DFT results

PBE+U predicts that orthorhombic Ba5Ti4CrO15 (Cmmm) has a lattice parameter along the a axis of 5.690 Å, a b of 28.45 Å and a unit-cell edge length c of 4.011 Å.